According to transition-state theory on ωB97M-V//r²SCAN+rVV10, the reaction O-Mn(EtCp)* + H2 → O-MnH* + EtCpH (co-reactant's ligand exchange; following O-H* + Mn(EtCp)2 → O-Mn(EtCp)* + EtCpH; the grafted Mn is bonded to one O and one OH of the surface) on α-cristobalite SiO2(101) with 4.9 single silanols per nm² (1.63 nm² cell) (remark: r2SCAN+rVV10 missed its lab check on barriers; the products lie above the transition state) has a log10 of the rate of crossing the barrier in s⁻¹ (from the gas at 1 Torr, per free site, 100 °C) of -11.9, a log10 of the rate of crossing the barrier in s⁻¹ (from the gas at 1 Torr, per free site, 200 °C) of -8.6, a log10 of the rate of crossing the barrier in s⁻¹ (from the gas at 1 Torr, per free site, 300 °C) of -6.4 and a log10 of the rate of crossing the barrier in s⁻¹ (from the gas at 1 Torr, per free site, 400 °C) of -4.9.